{"formula": "gaseous Hf(OH)⁻", "case": "triplet, anion of: hydroxohafnium", "xc": "ωB97X-D3(BJ)", "remark": "more diffuse functions might bind the anion more; the ion is at best metastable", "Hirshfeld charge on the Hf atom [e]": -0.69, "Hirshfeld charge on the hydroxo ligand [e]": -0.31, "Hirshfeld spin population on the Hf atom": 1.98, "Hirshfeld spin population on the hydroxo ligand": 0.02}
{"formula": "gaseous HfCp(OMe)2", "case": "name: (cyclopentadienyl)dimethoxohafnium", "xc": "ωB97X-D3(BJ)", "Hirshfeld charge on the Hf atom [e]": 0.53, "Hirshfeld charge on the cyclopentadienyl ligand [e]": -0.08, "Hirshfeld charge on each methoxo ligand [e]": -0.22, "Hirshfeld spin population on the Hf atom": 0.84, "Hirshfeld spin population on the cyclopentadienyl ligand": 0.13, "Hirshfeld spin population on each methoxo ligand": 0.01}
{"formula": "gaseous HfCp2H2", "case": "name: bis(cyclopentadienyl)dihydridohafnium", "xc": "ωB97X-D3(BJ)", "Hirshfeld charge on the Hf atom [e]": 0.41, "Hirshfeld charge on each cyclopentadienyl ligand [e]": -0.01, "Hirshfeld charge on each lone H on the central Hf [e]": -0.20}
{"formula": "gaseous HfH(NMe2)", "case": "name: (dimethylamido)hydridohafnium", "xc": "ωB97X-D3(BJ)", "Hirshfeld charge on the Hf atom [e]": 0.36, "Hirshfeld charge on the lone H on the central Hf [e]": -0.21, "Hirshfeld charge on the dimethylamido ligand [e]": -0.14}
{"formula": "gaseous HfMeCl2", "case": "name: dichloro(methyl)hafnium", "xc": "ωB97X-D3(BJ)", "Hirshfeld charge on the Hf atom [e]": 0.61, "Hirshfeld charge on the methyl ligand [e]": -0.18, "Hirshfeld charge on each Cl atom [e]": -0.22, "Hirshfeld spin population on the Hf atom": 0.93, "Hirshfeld spin population on the methyl ligand": 0.03, "Hirshfeld spin population on each Cl atom": 0.02}
{"formula": "gaseous Hf(MeCp)2⁺", "case": "doublet, cation of: bis(methylcyclopentadienyl)hafnium", "xc": "ωB97X-D3(BJ)", "Hirshfeld charge on the Hf atom [e]": 0.68, "Hirshfeld charge on each methylcyclopentadienyl ligand [e]": 0.16, "Hirshfeld spin population on the Hf atom": 0.74, "Hirshfeld spin population on each methylcyclopentadienyl ligand": 0.13}
{"formula": "gaseous HfCl4(SMe2)⁻", "case": "doublet, anion of: tetrachloro(dimethyl sulfide)hafnium", "xc": "ωB97X-D3(BJ)", "Hirshfeld charge on the Hf atom [e]": 0.30, "least positive Hirshfeld charge on one Cl atom [e]": -0.35, "most positive Hirshfeld charge on one Cl atom [e]": -0.32, "Hirshfeld charge on the dimethyl sulfide ligand [e]": 0.06, "Hirshfeld spin population on the Hf atom": 0.74, "lowest Hirshfeld spin population on one Cl atom": 0.03}
{"formula": "gaseous Hf(O)H⁺", "case": "triplet, rearranged, cation of: hydridooxohafnium", "xc": "ωB97X-D3(BJ)", "Hirshfeld charge on the Hf atom [e]": 1.06, "Hirshfeld charge on the O atom [e]": -0.31, "Hirshfeld charge on the H atom [e]": 0.25, "Hirshfeld spin population on the Hf atom": 1.99, "Hirshfeld spin population on the O atom": 0.01, "Hirshfeld spin population on the H atom": 0.00}
{"formula": "gaseous Hf(NEt2)2", "case": "name: bis(diethylamido)hafnium", "xc": "ωB97X-D3(BJ)", "Hirshfeld charge on the Hf atom [e]": 0.30, "Hirshfeld charge on each diethylamido ligand [e]": -0.15}
{"formula": "gaseous HfF4", "case": "name: hafnium tetrafluoride", "xc": "ωB97X-D3(BJ)", "Hirshfeld charge on the Hf atom [e]": 1.07, "Hirshfeld charge on each F atom [e]": -0.27}
{"formula": "gaseous Hf(NMe2)3⁺", "case": "singlet, cation of: tris(dimethylamido)hafnium", "xc": "ωB97X-D3(BJ)", "Hirshfeld charge on the Hf atom [e]": 0.94, "Hirshfeld charge on each dimethylamido ligand [e]": 0.02}
{"formula": "gaseous HfCl(NMe2)2⁻", "case": "singlet, anion of: chlorobis(dimethylamido)hafnium", "xc": "ωB97X-D3(BJ)", "Hirshfeld charge on the Hf atom [e]": 0.11, "Hirshfeld charge on the Cl atom [e]": -0.38, "Hirshfeld charge on each dimethylamido ligand [e]": -0.37}